Within transition-state theory on rev-vdW-DF2//r²SCAN+rVV10, bis(acetylacetonato)dioxomolybdenum adsorbed on a full inhibitor layer of (dimethylamino)trimethylsilane (bound by SiMe3(NMe2) → SiC5H14N* + ½ H2; 2.0 per nm²), less one molecule per cell, on clean tungsten (110) surface (1.48 nm² supercell) (remark: not checked against measurements; with estimated vibrations) is found to have an activation energy for molecular desorption from the Arrhenius equation at 250 °C of 4.71 eV, a log10(k_des/s⁻¹) for molecular desorption at 150 °C of -33.2, a log10(k_des/s⁻¹) for molecular desorption at 250 °C of -22.5 and a log10(k_des/s⁻¹) for molecular desorption at 350 °C of -15.2.
Within transition-state theory on HSE06-D3(BJ)//r²SCAN+rVV10, the reaction OctSH → C8H17S* + H* (by S-H scission; OctSH = 1-octanethiol) on amorphous HfO2 surface with an OH density of 6.7 nm⁻² (2.39 nm² periodic slab, gas held at 10 Pa) (remark: r2SCAN+rVV10 missed its lab check on sticking probabilities; one patch of a glass that a learned potential made; with estimated vibrations) is found to have a common logarithm of the forward reaction rate coefficient (per second, from the adsorbed state) at 250 °C of 9.1.
Within transition-state theory on rev-vdW-DF2//r²SCAN+rVV10, the reaction [C8H17O3P]H* + HfCp(NMe2)3 → [C8H17O3P]Hf(C5H5)(NMe2)2* + HNMe2 (HfCp(NMe2)3 = (cyclopentadienyl)tris(dimethylamido)hafnium) at a full inhibitor layer of octylphosphonic acid (bound by OctPO3H2 + OH* → PC8H18O3* + H2O; 4.1 per nm²) on amorphous SiO2 surface with an OH density of 4.1 nm⁻² (1.45 nm² periodic slab, gas held at 10 Pa) (remark: not checked against measurements; from a constrained structure, not a true saddle; one patch of a glass that a learned potential made; the final products' energy is unknown; the slab has a lower form; with estimated vibrations) is found to have a log10 of the net rate per site in s⁻¹ at 150 °C, ignoring competing reactions of -59.9, a log10 of the net rate per site in s⁻¹ at 250 °C, ignoring competing reactions of -49.4 and a log10 of the net rate per site in s⁻¹ at 350 °C, ignoring competing reactions of -42.3.
Within transition-state theory on r²SCAN+rVV10, MoCl5 adsorbed on a full inhibitor layer of 3-hexyne (bound by hexyne → C6H10*; 0.6 per nm²) on disordered RuO2 adlayer on Ru(0001) with surface OH coverage of 3.8 per nm² (model of native RuOx on Ru) (1.57 nm² periodic slab, gas held at 10 Pa) (remark: not checked against measurements; its electronic state is in doubt; one patch of a glass that a learned potential made; with estimated vibrations) is found to have a log10 θ_mol,eq (fractional, non-reactive) at 400 °C of 0.0.
The reaction [C2H6N]* + RuCpEt(CO)2 → [C2H6N]Ru(C5H5)Et(CO)* + CO (RuCpEt(CO)2 = dicarbonyl(cyclopentadienyl)(ethyl)ruthenium) at a full inhibitor layer of bis(dimethylamino)dimethylsilane (bound by SiMe2(NMe2)2 → SiC4H12N* + C2H6N*; 1.1 per nm²) on clean TiN(100) surface (1.78 nm² supercell) was studied in rev-vdW-DF2//r²SCAN+rVV10 (remark: not checked against measurements), where its ΔE, separated reactants → adsorbed products equals 0.30 eV and its energy of the separated products relative to the separated reactants equals 1.14 eV.
Within transition-state theory on r²SCAN+rVV10, the reaction Ru(tmm)(CO)3 → Ru(tmm)(CO)2* + CO* (Ru(tmm)(CO)3 = tricarbonyl(trimethylenemethane)ruthenium) at a full inhibitor layer of butanoic acid (bound by nPrCOOH → C4H7O2* + ½ H2; 6.1 per nm²) on bare Cu(111) (1.48 nm² cell, gas at 10 Pa) (remark: not checked against measurements; a higher saddle may lie on the way; a product has no bond to the surface, and might desorb; a surface atom is drawn up, over an unknown barrier; an unconfirmed saddle; the inhibitors move aside, over an unknown barrier; the product can fall back, so it assumes a further step that takes 1 s; with estimated vibrations) is found to have a log10 of the net rate per site in s⁻¹ at 150 °C, ignoring competing reactions of -43.4, a log10 of the net rate per site in s⁻¹ at 250 °C, ignoring competing reactions of -37.7 and a log10 of the net rate per site in s⁻¹ at 350 °C, ignoring competing reactions of -33.7.
Within rev-vdW-DF2//r²SCAN+rVV10, the reaction SiC4H10* + SiC4H9* + H* → Si2C4H11* + C4H9* at a full inhibitor layer of butylsilane (bound by SiH3(nBu) → SiC4H10* + H2; 6.3 per nm²) on bare Ru(0001) (1.57 nm² cell) (remark: r2SCAN+rVV10 missed its lab check on layers' densities and losses) is found to have an activation energy of 2.33 eV.
Within rev-vdW-DF2//r²SCAN+rVV10, the reaction C6H11O* + H* → C6H12O at a full inhibitor layer of 3-hexyne (bound by hexyne + H* → C6H11*; 2.8 per nm²) on (0001) surface of wurtzite CoO bearing 5.7 bridging OH groups per square nanometre, representing cobalt native oxide (1.40 nm² supercell) (remark: r2SCAN+rVV10 missed its lab check on layers' densities and losses; this method nearly closes the oxide's gap) is found to have a reaction energy before product desorption of 1.28 eV, a ΔE_rxn (separated products) of 1.88 eV and a desorption energy of the gaseous by-product of 0.60 eV.